Calculations on the point defect $\mathrm{Ti_{Zr}}$ in monoclinic ZrO$_2$ (charge -2, spin 1, about C1 symmetry) with r2SCAN on HSE06 geometries yield a total spin population on the O atoms of 0.28 electrons, a total spin population on the Ti atoms of 1.46 electrons and a total spin population on the Zr atoms of 0.26 electrons.
Calculations on the point defect $\mathrm{V_{O}}$ in alpha-quartz SiO$_2$ (P3$_2$21) (charge +1, spin 1/2, about C1 symmetry) with DD-PBE0 on HSE06 geometries (remark: this charge is never the stable one) yield a total spin population on the O atoms of 0.25 electrons and a total spin population on the Si atoms of 0.75 electrons.
Calculations on the point defect $\mathrm{V_{Zn}}$ in zincite (ZnO) (charge -1, spin 1/2, about Cs symmetry) with r2SCAN on HSE06 geometries yield a total spin population on the O atoms of 0.91 electrons and a total spin population on the Zn atoms of 0.09 electrons.
With HSE06 hybrid DFT, we obtain for a vacancy of O in rutile TiO2 (P42/mnm) (charge 0, spin 1, about C1 symmetry) a total spin population on the O atoms of 0.09 electrons and a total spin population on the Ti atoms of 1.91 electrons.